TaNb₃Mo (P1̄, no. 2); optB88-vdW; mean density of states in a window of roughly ±0.2 eV centred on EF 1.133 states/eV per atom
CoPt₄Ni₃Si₈ (Pm, no. 6), Fe(Pt) defect (site 1 of 4), sublattice concentration 1/8; PBEsol; substitution energy 0.4 eV
LaIrAl₆ (P4/mmm, no. 123); r2SCAN; cell length a 4.290 Å; c lattice constant 8.426 Å
(100)-oriented Ag₈In₂Sn surface (C2/m, no. 12), film thickness 14.3 Å; r2SCAN (remark: doubtful); mean density of states in a window of roughly ±0.2 eV centred on EF 0.333 states/eV per atom